W6Co6Si in R-3m was studied in r2SCAN, where its mismatch between the occupied Co d states and those of Pd equals 0.24 eV.